Computed values

formula; space group; system; method; remark; result
matlockite-type BaFI; P4/nmm; neutral I interstitial, 24-atom cell; GGA-PBEsol; doubtful; "total spin moment per cell 0.333 μ_B; maximum spin magnetic moment on a single atom 0.069 μ_B"
Tl2ClI; Amm2; sheet, 1 layer; MACE-MPA-0 (machine-learned potential); doubtful: it includes the strain energy of another functional's geometry; ΔEf -0.90 eV/atom
rock-salt zinc oxide; Fm-3m; neutral H interstitial defect, 32-atom supercell, Zn-rich conditions; PET-OMat-S+D3(BJ) (machine-learned potential); -; formation energy 1.67 eV
Sn5CdO6; Pmm2; 2D form, layer count 1; LDA; doubtful; electron affinity (EA) 3.20 eV
CdO; P42/mnm; (001) surface, 3.6 Å film; r²SCAN; -; ionisation energy 6.14 eV
(11-20) ordered In0.8Ga0.2P surface; R3m; slab thickness = 8.2 Å; GGA-PBE; -; electron affinity (EA) 3.88 eV
ordered In0.5Ga0.5P0.5Sb0.5; P3m1; -; GGA-PBEsol; -; "a-axis lattice constant 4.198 angstrom; lattice parameter c 7.068 angstrom; density 5.190 g cm⁻³; nearest-neighbor distance averaged over all atoms 2.551 angstrom; shortest nearest-neighbor distance 2.504 angstrom"
ZrHf3CN3; R3m; -; r²SCAN; -; electronic DOS in a window of about ±0.2 eV centered on the Fermi energy 0.276 states/eV per atom